amorphous GeS2, reaction S-S + HCl → S-Cl + H-S of one molecule with one S-S bond, at one 2.06 Å bond picked as typical, with the attacked S bonded to 1 S and 1 Ge, and the leaving S to 1 S and 1 Ge at an angle of 94° to the bond | PBE0-D3(BJ) on r2SCAN+rVV10 geometries (remark: a learned potential made the glass) | calculated band gap at Γ of the host cell before the molecule is added: 2.73 eV | calculated supercell band gap at Γ with the unreacted molecule nearby: 2.73 eV | calculated Γ-point band gap of the cell at the transition state: 2.75 eV | calculated E_g (supercell, Γ, product state): 2.71 eV